First-principles data

crystal  space group  system  theory  remark  result
Al in place of Hf at the 180° domain wall on (100) in polar orthorhombic (Pca21) Hf0.5Zr0.5O2  -  with the tetragonal pattern reversed and the polar layers in register, cations ordered in planes that alternate along c, charge -1, defect at (0, 0, 0) of the non-polar parent's cell, one defect per 51 Å² of wall  r²SCAN on r²SCAN+rVV10 geometries  not checked against measurements; the wall slides freely from some places; the wall is held partway through a step, so it depends on the defects' spacing; uncorrected for its images' field, which can attract the wall  defect–domain-wall binding energy (positive = attractive) 0.252 eV
Rh  Fm-3m, no. 225  substitutional Ta atom  r²SCAN + defect scattering theory  -  residual resistivity per atomic percent in the dilute limit 2.48 μΩ cm per at.%
gas-phase dissociative ionization e⁻ + tBuOH → tBu⁺ + OH + 2 e⁻  -  parent molecule: tert-butanol  ωB97M-V//ωB97X-D3(BJ)  -  0 K thermochemical threshold energy 10.65 eV
gaseous SnCl2Br2  -  name: dibromodichlorotin  ωB97X-D3(BJ)  -  Sn–Cl distance (center to ligand) 2.281 Å; Sn–Br distance (center to ligand) 2.416 Å; angle subtended at Sn by two Br atoms 111 deg; smallest Br–Sn–Cl bond angle 109 deg; max. bond angle Br-Sn-Cl 110 deg; angle subtended at Sn by two Cl atoms 108 deg
Mg3Ir  P63/mmc, no. 194  relaxed using the r2SCAN functional  r²SCAN + SOC  -  Sharvin conductance per unit area through the (0001) plane 0.426 ×10¹⁵ S/m²; Sharvin conductance per unit area through the (10-10) plane 0.427 ×10¹⁵ S/m²; Sharvin conductance per unit area through the (11-20) plane 0.427 ×10¹⁵ S/m²; Sharvin conductance per unit area through the (10-11) plane 0.458 ×10¹⁵ S/m²
diamond cubic Si  Fd-3m, no. 227  substitutional Ga atom neighboring a substitutional Sn atom, charge 0, spin 1/2, about C3v symmetry, nucleus: Ga with 3 Si at 2.36 to 2.37 Å and 1 Sn at 2.66 Å, part of the defect, 2.66 Å from the atom with the most spin  DD-PBE0 on HSE06 geometries  probably depends on the cell's size; the isotropic part lacks core polarization  isotropic hf interaction constant a of ⁶⁹Ga -1.74 MHz; axial hyperfine coupling constant b of ⁶⁹Ga (with A∥ = a + 2b) 32.3 MHz
InGaZnO4 (R3m) with Si on 6.25% of the Ga sites (7.7×10²⁰ cm⁻³)  -  crystal with Ga and Zn in separate layers, periodic array of neutral dopants, at the undoped r2SCAN lattice, no spin-orbit coupling  TASK on r²SCAN geometries  not checked against measurements  EF − E_CBM 0.921 eV
wurtzite CdS  P63mc, no. 186  interstitial Ti atom  DD-RSH-CAM  this charge state isn't settled  shortest Ti–S bond length, q = +3 2.48 Å; shortest Ti–S bond length, q = +2 2.69 Å
*Ta(CH3O)(NH) → *Ta(CH3OH)N on ε-TaN(10-11) (N-terminated)  -  -  r²SCAN+rVV10//rev-vdW-DF2  the same calculation in rev-vdW-DF2 missed its lab check  reaction barrier measured from the adsorbed reactant 2.07 eV
isolated neutral C–La diatomic system  -  lowest-energy electronic solution found, interaction potential in units of the bare nucleus–nucleus Coulomb energy  scalar-relativistic r²SCAN  not checked against measurements; r2SCAN's free La atom has a configuration that isn't the lowest in CCSD(T)  screening function Φ(R = 1.4 Å) 0.000650; screening function Φ(R = 1.5 Å) -0.000359; screening function Φ(R = 1.6 Å) -0.00105
4H-SiC  -  Si monovacancy neighboring an interstitial H atom, 4H, q = -3, Cs symmetry  PBEsol at r²SCAN's lattice  further local modes may be missing  d(H–C) at the defect 1.120 Å
clean Si(001)-(2×1) surface  -  reaction Si3H8(g) → SiH(SiH3)2* + H* (dissociative adsorption) at the two atoms of one dimer (bare Ge and bare Ge), surface supercell of 2.36 nm²  transition-state theory on r²SCAN+rVV10  this method missed its lab check on barriers  log10 of the surface reaction rate constant in s⁻¹, starting from the adsorbed state, at 800 °C 9.9; log10 of the surface reaction rate constant in s⁻¹, starting from the adsorbed state, at 1000 °C 10.1
elementary step H2* → 2H* on Mo(110) with an O precoverage of 10.7 × 10¹⁴ atoms/cm²  -  A = 1.12 nm²  harmonic transition-state theory on optB88-vdW//rev-vdW-DF2  the same calculation in rev-vdW-DF2 missed its lab check on clean surfaces' barriers; the layer rearranges into a lower form than its reference; the layer has a lower arrangement that the search missed  lg(k_rev/s⁻¹) at 300 °C, site-normalised, unit coverages 6.1
interstitial Ba in organosilicate glass (SiCOH) with a CH3/Si ratio of 2/3  -  EF at midgap  r2SCAN meta-GGA  not checked against measurements; the glass is a bond-switching model  energetically favoured charge state 2 e
non-crystalline In–Ga–Zn oxide with [In]:[Ga]:[Zn] = 1:1:2  -  Zn atom (bonded to 4 O; 2.50 Å from the defect) at interstitial H (charge +1; as a hydroxyl; nearest metals Zn at 2.5 Å, Zn at 2.6 Å, In at 2.7 Å, In at 2.8 Å and Ga at 2.9 Å)  r2SCAN meta-GGA  not checked against measurements; a learned potential made the glass; includes a lasting rearrangement of the glass; without the cell's charged background, about 0.2 eV higher per unit of positive charge; with the core hole its sign may differ  initial-state Zn 1s core-level binding energy shift relative to the Zn average in the defect-free film 0.36 eV; initial-state Zn 1s core-level binding energy shift relative to the same atom in the defect-free structure 0.17 eV
Cr3Si-type Mo3Al  -  (110) single crystal, in-plane transport perpendicular to [001], fully diffuse surface scattering (p = 0)  r²SCAN + a Boltzmann size-effect model  not checked against measurements; its bulk resistivity comes from a calculation that missed its lab check  line resistivity at 295 K (5 nm CD, aspect ratio 1) 47.4 uOhm cm; line resistivity at 295 K (10 nm CD, aspect ratio 1) 33.9 uOhm cm; line resistivity at 295 K (20 nm CD, aspect ratio 1) 27.2 uOhm cm
the aqueous cleavage of the Si-O bond of Si(CH3)-O at a corner of the cage Si4O6, whose other corners bear H (a cluster model of a low-k organosilicate) by F⁻  -  3 further explicit waters, etchant at 1 mol/L, associative path  LC-ωPBE-D3(BJ)/SMD//B3LYP-D4  this method missed its lab check  Δ‡G at 25 °C (greatest increase from the reactants or any preceding local minimum) 48.5 kJ mol⁻¹; common logarithm of the transition-state theory (TST) rate per bond per second in 1 molar etchant at 25 °C 4.3
BeSe  F-43m, no. 216  four-layer hexagonal inclusion on (111), both interfaces combined  r2SCAN meta-GGA  -  expansion normal to the fault plane 0.072 Å; change in electron potential energy across the fault in the direction of the cation face -0.022 eV
gaseous IrClBr2⁻  -  doublet, anion of: dibromochloroiridium  ωB97X-D3(BJ)  a ground state's spin is unsure  harm. freq. (mode 1/6, ascending) 57 1/cm; harm. freq. (mode 2/6, ascending) 70 1/cm; harm. freq. (mode 3/6, ascending) 110 1/cm; harm. freq. (mode 4/6, ascending) 238 1/cm; harm. freq. (mode 5/6, ascending) 276 1/cm; harm. freq. (mode 6/6, ascending) 345 1/cm
gaseous GaHBr  -  name: bromohydridogallium  CCSD(T)//ωB97X-D3(BJ)  not checked against measurements  VIE 8.41 eV; adiabatic ionization energy (AIE) 7.38 eV; vertical electron affinity 1.56 eV; adiabatic electron affinity 2.09 eV; vertical photodetachment energy of the anion 2.54 eV
α-quartz SiO2  P3221, no. 154  Si monovacancy, charge -1, spin 1/2, about C1 symmetry, nucleus: O with 2 Si at 1.60 to 1.78 Å, part of the defect, 3.0 Å from the atom with the most spin  r²SCAN on HSE06 geometries  this charge is never the stable one; in a test radical the isotropic part was over 25% off the all-electron value  isotropic ¹⁷O hyperfine constant A_iso 0.18 MHz; b(¹⁷O) in A∥ = a + 2b -0.48 MHz
NbC  Fm-3m, no. 225  interstitial H atom, lowest-energy site, H coordinated by 1 C  r2SCAN meta-GGA  -  QTAIM atomic charge q(H) -0.22 e; hydrogen atomic volume V from Bader partitioning 2.7 Å³
non-crystalline InGaZnO4  -  O atom (neighbours Ga at 1.88 Å (which has 4 O), Zn at 1.96 Å (4 O), In at 2.11 Å (5 O), In at 2.19 Å (5 O); 3.05 Å from the defect) at an O vacancy holding one H (charge +1; as H on metal; the missing O was bonded to 1 In, 1 Ga and 1 Zn; nearest metals Zn at 1.9 Å, Ga at 2.0 Å, In at 2.2 Å, Ga at 2.6 Å and Ga at 2.9 Å)  HSE06 on r²SCAN geometries  such values missed their lab check; a learned potential made the glass  ¹⁷O quadrupolar coupling constant C_Q -2.15 MHz; quadrupolar asymmetry parameter ηQ 0.25
Sn-substituted Pca2₁ HfO2, 6.25% of cation sites  -  no applied stress, one quasirandom Hf30Sn2O64 supercell, single-domain homogeneous reversal, Pbcm-mediated, O crossing from one side of the cation planes to the other  DFT-LDA  the same calculation in r2SCAN+rVV10 missed its lab check; real films switch at far lower fields  forward intrinsic coercive field (maximum-slope estimate from the switching path) 17.8 MV/cm; homogeneous-switching coercive field from the path's steepest slope, backward 17.7 MV/cm